DFT results

1. amorphous phase of InGaZnO₄ (270 K/ps quench), O atom (neighbours Zn at 1.90 Å (which has 5 O), Zn at 1.95 Å (4 O), Ga at 2.03 Å (6 O), In at 2.14 Å (6 O); 2.55 Å from the defect) at interstitial H (charge -1; as H on metal; nearest metals In at 1.8 Å, Zn at 2.0 Å, Zn at 2.5 Å, Ga at 3.2 Å and Zn at 3.2 Å): r2SCAN ΔSCF (remark: not checked against measurements; a learned potential made the glass; usually not the lowest form at this charge; includes a lasting rearrangement of the glass; without the cell's charged background, about 0.2 eV higher per unit of positive charge) ΔE_B(O 1s) with respect to the pristine-film O average -0.83 eV